Simulation summary

Compound; Case; Functional; Remark; Shortest distance from Sm to Sm [Å]; Shortest distance from Sm to O vacancy [Å]
a free-standing (001) film of 6 cation layers cut from polar orthorhombic (Pca21) HfO2; polar axis c, 1×2 cell, with 2 × (OH⁻ added on the positive face and H⁺ added on the negative face), doped with 2 Sm for Hf and 1 O vacancy per 52 Å² cell, dopants in the outermost cation layer at the polarization's negative face; r²SCAN+rVV10; not checked against measurements; 3.52; 2.23